First-principles data

CdO (Fm-3m), Na substituting for Cd, 3.7% Na by v2-sregTM → electronic density of states near the Fermi level (within about 0.4 eV) 0.407 states/eV per atom
Lu5Ga3O (Fmmm), neutral Ga vacancy (9-fold site), 36-atom cell by DFT-HSE06 → electronic density of states near the Fermi level (within about 0.4 eV) 0.382 states/eV per atom
Ba₂Pd₆AuB (R3̄m, No. 166), substitutional Pt on the Pd site, sublattice concentration 1/24 by rMS-RPBEl → electronic density of states near the Fermi level (within about 0.4 eV) 0.272 states/eV per atom
Sc₆Al₂O (Fm3̄m, No. 225) by BEEF-vdW → electronic density of states near the Fermi level (within about 0.4 eV) 0.990 states/eV per atom